DFT results

Substitutional hafnium in bcc iron (Im3̄m) (x_Hf = 6.25%) was studied in PBE, where its average DOS within approximately ±0.4 eV of the Fermi level equals 0.889 states/eV per atom, its electron spin polarization in an energy window around E_F equals 13.75 %, its total spin moment m_s of the cell equals 32.02 μB and its largest local spin magnetic moment μ_spin equals 2.358 μB.